Ca3Cu7Ga2 (R-3m) was studied in r²SCAN, where its Bader partial charge averaged over Ca sites equals 1.33 e, its Bader partial charge averaged over Cu sites equals -0.53 e and its Bader partial charge averaged over Ga sites equals -0.14 e.

V4AuGa (#65) was studied in r²SCAN, where its Bader partial charge averaged over V sites equals 0.53 e, its Bader partial charge averaged over Au sites equals -1.53 e and its Bader partial charge averaged over Ga sites equals -0.60 e.

La6Fe9Al5 (#140) was studied in r²SCAN, where its Bader partial charge averaged over La sites equals 0.96 e, its Bader partial charge averaged over Fe sites equals -0.54 e and its Bader partial charge averaged over Al sites equals -0.18 e.

Within r2SCAN+rVV10, Cs2SbBr5 (I4mm) is found to have a Bader partial charge averaged over Cs sites of 0.85 e, a Bader partial charge averaged over Sb sites of 1.36 e and a Bader partial charge averaged over Br sites of -0.61 e.

Within r2SCAN+rVV10, Y3ZnS (#62) is found to have a Bader partial charge averaged over Y sites of 1.32 e, a Bader partial charge averaged over Zn sites of -2.15 e and a Bader partial charge averaged over S sites of -1.82 e.

Within r²SCAN, Cs4B9S9 (P-1) is found to have a Bader partial charge averaged over Cs sites of 0.84 e, a Bader partial charge averaged over B sites of 0.89 e and a Bader partial charge averaged over S sites of -1.26 e.

NiCuAs2 (P-3m1) was studied in r²SCAN, where its Bader partial charge averaged over Ni sites equals 0.07 e, its Bader partial charge averaged over Cu sites equals 0.29 e and its Bader partial charge averaged over As sites equals -0.18 e.

Within r2SCAN+rVV10, C8H16N6O6S2 (P-1) is found to have a Bader partial charge averaged over C sites of 0.42 e, a Bader partial charge averaged over H sites of 0.40 e, a Bader partial charge averaged over O sites of -1.41 e, a Bader partial charge averaged over N sites of -1.33 e and a Bader partial charge averaged over S sites of 3.39 e.

Within r²SCAN, Sc4Bi2AsSe (#10) is found to have a Bader partial charge averaged over Sc sites of 1.59 e, a Bader partial charge averaged over Bi sites of -1.50 e, a Bader partial charge averaged over As sites of -1.85 e and a Bader partial charge averaged over Se sites of -1.51 e.

Within r²SCAN, Na2LiAu3 (P63/mmc) is found to have a Bader partial charge averaged over Na sites of 0.80 e, a Bader partial charge averaged over Li sites of 0.86 e and a Bader partial charge averaged over Au sites of -0.82 e.

Within r²SCAN, FrRb(O2)2 (#12) is found to have a Bader partial charge averaged over Fr sites of 0.90 e, a Bader partial charge averaged over Rb sites of 0.89 e and a Bader partial charge averaged over O sites of -0.45 e.

Within r²SCAN, Fe4Rh3 (I4/mmm) is found to have a Bader partial charge averaged over Fe sites of 0.37 e and a Bader partial charge averaged over Rh sites of -0.49 e.

YAc2MoO6 (#14) was studied in r2SCAN+U, where its Bader partial charge averaged over Y sites equals 2.17 e, its Bader partial charge averaged over Ac sites equals 2.25 e, its Bader partial charge averaged over Mo sites equals 1.92 e and its Bader partial charge averaged over O sites equals -1.43 e.

Within r2SCAN+rVV10, ordered InSb0.75As0.25 (#215) is found to have a Bader partial charge averaged over In sites of 0.60 e, a Bader partial charge averaged over Sb sites of -0.54 e and a Bader partial charge averaged over As sites of -0.80 e.

Within r2SCAN+rVV10, CaCl2·4H2O (P21/c) is found to have a Bader partial charge averaged over Ca sites of 1.66 e, a Bader partial charge averaged over O sites of -1.26 e, a Bader partial charge averaged over H sites of 0.61 e and a Bader partial charge averaged over Cl sites of -0.77 e.

Cs2UO2Cl4 (C2/m) was studied in r2SCAN+rVV10, where its Bader partial charge averaged over Cs sites equals 0.88 e, its Bader partial charge averaged over U sites equals 2.87 e, its Bader partial charge averaged over O sites equals -0.94 e and its Bader partial charge averaged over Cl sites equals -0.69 e.

Ni2MnGeO6 (R3) was studied in r2SCAN+U, where its Bader partial charge averaged over Ni sites equals 1.34 e, its Bader partial charge averaged over Mn sites equals 2.02 e, its Bader partial charge averaged over Ge sites equals 2.52 e and its Bader partial charge averaged over O sites equals -1.20 e.

Within r²SCAN, Sc4GePSe2 (#10) is found to have a Bader partial charge averaged over Sc sites of 1.65 e, a Bader partial charge averaged over Ge sites of -1.88 e, a Bader partial charge averaged over P sites of -1.88 e and a Bader partial charge averaged over Se sites of -1.42 e.

Within r²SCAN, Ni6AlSb (P4/mmm) is found to have a Bader partial charge averaged over Ni sites of -0.40 e, a Bader partial charge averaged over Al sites of 2.00 e and a Bader partial charge averaged over Sb sites of 0.38 e.

Within r²SCAN, AgGa5 (#123) is found to have a Bader partial charge averaged over Ag sites of -0.14 e and a Bader partial charge averaged over Ga sites of 0.03 e.

Within r²SCAN, CaSbF5 (#9) is found to have a Bader partial charge averaged over Ca sites of 1.71 e, a Bader partial charge averaged over Sb sites of 2.25 e and a Bader partial charge averaged over F sites of -0.79 e.

Within r²SCAN, Sr2Ir3CuSn4 (#115) is found to have a Bader partial charge averaged over Sr sites of 1.43 e, a Bader partial charge averaged over Ir sites of -1.39 e, a Bader partial charge averaged over Cu sites of -0.20 e and a Bader partial charge averaged over Sn sites of 0.38 e.

CuSc6S5 (#12) was studied in r²SCAN, where its Bader partial charge averaged over Cu sites equals -1.87 e, its Bader partial charge averaged over Sc sites equals 1.62 e and its Bader partial charge averaged over S sites equals -1.57 e.

Within r²SCAN, RhAsS (#31) is found to have a Bader partial charge averaged over Rh sites of 0.20 e, a Bader partial charge averaged over As sites of 0.35 e and a Bader partial charge averaged over S sites of -0.54 e.